PET-MAD-S 1.6 (machine-learned potential) run on Ni2PtAl3 (P3m1), +0.5% biaxial strain in the (10-10) plane finished: volume = 13.5 Å³/atom
HISS run on Ca2Pd6Ga (C2/m, monoclinic), +2% uniaxial strain along [100] finished: volume = 18.3 Å³/atom
r²SCAN run on alpha-GeSe (Pnma, orthorhombic), +1.5% uniaxial strain along [010], other dimensions held (remark: doubtful) finished: hole mass (harmonic mean over directions) = 1.286 m_e
r²SCAN run on TiMnCrO6 (P312, trigonal), +3.6% shear strain between [0001] and [1-100] (remark: not the ground state; doubtful: the cells may differ in a second way, such as a distortion that only some of them made, so their differences needn't come from the stated change) finished: mean distance to the nearest neighbour = 1.867 Å, shortest distance from Ti to its first shell of neighbours = 1.917 Å, longest distance from Ti to its first shell of neighbours = 2.144 Å
HSE12s run on ordered Cd0.5Mg0.5Se (Cmc21, orthorhombic) (remark: doubtful) finished: hole mass (harmonic mean over directions) = 0.451 m_e
GGA-PBEsol run on Mo6Co (R-3m), at 1.5 GPa finished: density of states within about 0.2 eV of the Fermi level = 0.923 states/eV per atom, spin polarisation near the Fermi level = -5.68 %, largest spin moment on one atom = 1.484 μB
r²SCAN run on Mn3Al5 (Cmmm, orthorhombic) finished: net magnetic moment = 0.00 μB/atom
r²SCAN run on C14H14B2N2O12Pt (P-1, triclinic), at 6 GPa finished: theoretical smallest direct gap = 1.371 eV
TM run on Ag3AuO6 (P1, triclinic) finished: hole mass (harmonic mean over directions) = 2.790 m_e
PET-OMat-S (machine-learned potential) run on CoAl5 (P-3m1) finished: volume = 15.0 Å³/atom
r²SCAN run on GaBSb2 (P-4m2, tetragonal) finished: density = 5.798 g/cm³, mean distance to the nearest neighbour = 2.420 Å, lattice constant a = 3.999 Å, lattice constant c = 5.805 Å, mean distance from the Sb site to its 4 nearest neighbours = 2.475 Å
SevenNet-0+D3(BJ) (machine-learned potential) run on Ba2SnOS3 (Immm, orthorhombic) finished: bulk modulus = 54 GPa